formula & symmetry & case & theory & proportion of lattice thermal conductivity due to interband phonon tunnelling at 300 K (Boltzmann transport, machine-learned interatomic potential) [%] & 4-phonon scattering normalised by total scattering for heat-transporting modes at 300 K (phonon Boltzmann equation, MLFF) [%] & phonon MFP at 50% of cumulative κ$_{L}$ at 300 K from the Boltzmann transport equation with an MLIP [nm] & aa component of the lattice thermal conductivity tensor at 300 K (phonon Boltzmann equation, ML interatomic potential) [W/m-K] & κ$_{lat}$ along the b axis at 300 K from the phonon Boltzmann equation with a machine-learned potential [W/m-K] & κ$_{L}$,c(300 K) from MLIP + phonon BTE [W/m-K] \\
\hline
rhombohedral Hf$_{7}$Ca$_{2}$O$_{16}$ & R$\bar{3}$ & temperature: 300 & Boltzmann equation in PET-MAD, on a structure that the potential relaxed and DFT didn't & 10.44 & 2.9 & 46.0 & 5.70 & 5.70 & 5.18 \\